DFT results

When a periodically ordered alloy containing 1 Si_Al per 8 Al lattice sites in aluminium nitride (AlN) in No. 186 (wurtzite phase, neutral Al$_{7}$SiN$_{8}$ cell with P3m1 symmetry, under uniaxial tensile stress in the [0001] direction) is calculated with RPBE, the true tensile stress at 12.5% strain is 26.2 GPa, the true tensile stress at 13.1% strain is 25.9 GPa, the true tensile stress at 13.8% strain is 24.5 GPa and the true tensile stress at 15% strain is 21.5 GPa.

When molybdenum (Mo) in No. 229 (relaxed [111] tensile loading at a fixed hydrostatic pressure of 8 GPa, with the pressurized crystal as the stress and strain reference) is calculated with RPBE, the true tensile stress at 1% strain is 2.79 GPa, the true tensile stress at 2.5% strain is 6.60 GPa, the true tensile stress at 5% strain is 12.0 GPa, the true tensile stress at 7.5% strain is 16.6 GPa, the true tensile stress at 10% strain is 20.5 GPa and the true tensile stress at 12.5% strain is 23.4 GPa.